Calculated properties

Ge2SSe in R-3m, at 2 GPa | DFT (PBEsol) | dilatation ΔV/V -2.650 %
Fe4Ni in R-3m | DFT (PBE) (remark: doubtful) | net magnetization 2.18 μ_B/atom; vs measured: Fe0.8Ni0.2 (alloy): saturation moment per atom 2.22 μB
BaMgPCl in P4/nmm | DFT-LDA | DOS within ~0.2 eV of EF 0.154 states/eV per atom
SnSi5C6 in Cm, under biaxial strain of -1.2% in the (001) plane | r2SCAN meta-GGA | distance from tin to the furthest atom in its first coordination sphere 2.124 Å | strain perpendicular to the (001) plane 0.559 %
VWSe4, isolated sheet, ε_biax = +1% in plane | MACE-MPA-0 (machine-learned potential) | energy difference ΔE with respect to the unstrained lattice 2.119 meV per atom | average in-plane stress (tensile positive) 1.024 N/m
Ga6PAs5 in Cm, -2.25% biaxial strain in the (001) plane | HSE06@PBE | computed lowest direct band-gap energy E_dir 1.307 eV
MoCrSb4 in P2, -1% biaxial strain in the (010) plane | DFT (PBE) | net magnetization 0.00 μ_B/atom
WMoTe4, isolated sheet, ε_biax = +1% in plane | PW91 | electron work function 4.58 eV